Computed values

When P on N's site in Ca3N2 in R-3c (in the growth that favours it most) is calculated with r2SCAN with HSE06 band edges, the defect formation enthalpy with the Fermi energy at midgap is 1.46 eV.

When a random alloy of Ru0.5Re0.5 in P63/mmc is calculated with r2SCAN, the ΔH_mix is -64.7 meV per atom, the regular-solution interaction parameter is -0.259 eV per shared site, the theoretical density is 16.94 g/cc and the (V − V_Vegard)/V_Vegard is -0.1 %.

When phosphorus on the silicon site in monoclinic Y2K5Si4O13F in P2_1/m (Wyck. 2e, frac. coords [0.21, 0.25, 0.08]) is calculated with r2SCAN with HSE06 band edges, the transition level (+/-) above E_v is 4.69 eV and the transition level (+/-) below E_c is 1.49 eV.

When the (100) surface of A15 V3Pt in Pm-3n (ending in half a plane of V over V2Pt) is calculated with r2SCAN, the surface energy σ is 2.85 J/m^2.

When the (110) facet of C15 Al2Sc in Fd-3m (outermost layer Al, subsurface ScAl) is calculated with r2SCAN, the vacuum work function is 4.40 eV.

We ran r2SCAN with HSE06 band edges on Li on Cd's site in AgCd2AlS4 in I-42m (remark: further charges may be stable) and found that its acceptor level (0/-) above E_v is 0.61 eV and its acceptor level (0/-) below E_c is 1.86 eV.

We ran r2SCAN on SrIrO4 in C2/c and found that its E_hull is 22 meV per atom, its atomisation energy per atom is 5.00 eV atom⁻¹, its theoretical density is 6.32 g/cc and its formation energy per atom including spin-orbit coupling is -1.629 eV atom⁻¹.

We ran HSE06 on the random-alloy phase of BeTe0.754Se0.246 in F-43m and found that its calculated E_g^SOC is 2.48 eV and its calculated bowing constant of the band gap is 0.81 eV.

When fluorine on the oxygen site in O'-form phosphorus(V) oxide (4c site (0.14, 0.25, 0.66), most favorable growth conditions for this defect) is calculated with r2SCAN+rVV10 with HSE06 band edges, the defect formation enthalpy with the Fermi energy at midgap is 0.83 eV.

We ran r2SCAN on the (100) facet of orthorhombic SnSrS3 in Pnma (outermost layer S, subsurface Sr, from the bulk band edges) and found that its electron affinity χ is 5.00 eV.

We ran r2SCAN+rVV10 with HSE06 band edges on tellurium on the antimony site in orthorhombic Ba5Sb4 in Cmce (Wyckoff position 8d at (0.2, 0, 0), chemical potential limit that minimizes the defect formation energy) and found that its defect formation energy of the +1 charge state for E_F at the valence band edge is -0.02 eV, its defect formation energy of the 0 charge state for E_F at the valence band edge is 0.32 eV and its defect formation energy of the -1 charge state for E_F at the valence band edge is 0.75 eV.

When the (001) facet of tetragonal NaRbO in P4/nmm (outermost layer Rb, subsurface O) is calculated with r2SCAN (remark: The ionisation energy lies outside the usual range, so it may be wrong), the surface energy σ is 0.22 J/m^2.

When the (010) facet of orthorhombic Ga2MnTeO8 in Cmmm (outermost layer 2 O, subsurface MnGa2TeO4, from the bulk band edges) is calculated with r2SCAN+U, the electron affinity χ is 6.19 eV.

When the (100) facet of cubic AlHfCo2 in Fm-3m (outermost layer a half-occupied layer of Co, subsurface HfAl) is calculated with r2SCAN, the vacuum work function is 4.21 eV.

We ran r2SCAN+U on the (111) facet of cubic nickel(II) orthosilicate (Ni2SiO4) in Fd-3m (outermost layer a half-occupied layer of Ni, subsurface 4 O) and found that its calculated surface bandgap E_g is 1.65 eV.

We ran r2SCAN on the random-alloy phase of Cu2Zn0.25Mg0.75SiS4 in Pmn2_1 and found that its formation energy is -0.80 eV atom⁻¹.

When the (10-1) surface of Gd2B4O9 in P-1 (ending in BO over O, from the bulk band edges) is calculated with r2SCAN, the ionization energy is 7.51 eV.

When Te on V's site in V2Te2O9 in P21/c (site 4e at -0.0 0.25 0.04) is calculated with HSE06, the donor level (+/0) above E_v is 1.97 eV, the donor level (+/0) below E_c is 1.27 eV, the acceptor level (0/-) above E_v is 3.02 eV and the acceptor level (0/-) below E_c is 0.22 eV.

When tetragonal NpOAt in P4/nmm is calculated with r2SCAN+rVV10, the interlayer d-spacing of the bulk is 9.24 Å and the d_min (interlayer, atom to atom) is 4.32 Å.

We ran r2SCAN with HSE06 band edges on sulfur on the selenium site in tetragonal Al4C2SeS in I-4 (growth conditions giving the lowest defect formation energy) and found that its defect formation energy of the 0 charge state for E_F at the valence band edge is 0.01 eV.

We ran r2SCAN on the (0001) facet of hexagonal Sc5Ge3 in P6_3/mcm (outermost layer a half-occupied layer of Sc, subsurface Sc3Ge3) and found that its outward relaxation of surface Sc atoms relative to the slab center is -0.14 Å.

When interstitial S in Sc3InS6 in R3 is calculated with r2SCAN with HSE06 band edges (remark: further charges may be stable), the transition level (0/2-) above E_v is 2.16 eV and the transition level (0/2-) below E_c is 0.24 eV.

When the (111) facet of monoclinic CdAg2GeTeSe3 in Cm (outermost layer Ag, subsurface Se and Cd, from the bulk band edges) is calculated with HSE06, the electron affinity χ is 4.94 eV.

When the (110) facet of monoclinic NbInBaO5 in C2/c (outermost layer O, subsurface Ba, from the bulk band edges) is calculated with HSE06, the electron affinity χ is 2.18 eV.

When tin on the zirconium site in monoclinic Sn2Zr3Se8 in C2/m (2a position with (x, y, z) = (0, 0, 0)) is calculated with r2SCAN+rVV10 with HSE06 band edges (remark: further charges may be stable), the ZPL energy for hole capture by the -2 charge state is 0.57 eV, the Franck-Condon shift d_FC for capture of a hole by a center of charge -2 is 0.29 eV, the mean phonon energy E_ph for capture of a hole by the -2 charge state is 16 meV, the S (Huang–Rhys, lower bound) for h⁺ capture at q = -2 is 18.2 and the classical barrier for nonradiative hole capture in charge state -2 is 0.06 eV.

We ran r2SCAN with HSE06 band edges on a strontium interstitial in scheelite strontium tungsten oxide in I4_1/a (remark: further charges may be stable) and found that its emission linewidth at 300 K for hole capture by the +1 charge state is 0.74 eV.

We ran HSE06 on interstitial tin diffusion in wurtzite gallium(III) nitride (q = +2) (remark: this method missed its lab check) and found that its diffusion barrier in the (0 0 1) plane is 1.35 eV.

When the (111) surface of B2 TiCo in Pm-3m (ending in half a plane of Ti over Co) is calculated with r2SCAN, the magnetic moment within the atomic spheres of the uppermost Co atoms is 0.92 μB.

When magnesium on the gallium site adjacent to copper on the gallium site in zincblende gallium(III) arsenide is calculated with HSE06, the binding energy of the complex (Fermi level at the valence band maximum, positive means attraction) is 0.02 eV, the binding energy of the complex (Fermi level in the middle of the gap, positive means attraction) is -0.32 eV, the binding energy of the complex (Fermi level at the conduction band minimum, positive means attraction) is -0.59 eV and the binding energy of the complex (neutral defects, positive means attraction) is 0.02 eV.

When interstitial indium diffusion in bulk 2H-tungsten disulphide in P6_3/mmc (q = +1) is calculated with HSE06 (remark: r2SCAN's barrier changed by -0.28 eV from the smaller supercell to the larger, so it may not be converged in the cell's size), the migration energy in the (0 0 1) plane is 1.44 eV.

We ran r2SCAN on the (010) surface of Mg2PdO4 in Cmmm (ending in PdO2 over O, from the bulk band edges) and found that its ionization energy is 7.00 eV.

We ran HSE06 on tellurium on the phosphorus site adjacent to oxygen on the phosphorus site in cubic gallium(III) phosphide (remark: the host may rearrange around O_P–Te_P(0)) and found that its net magnetic moment of the defect with charge 0 is 0 μB.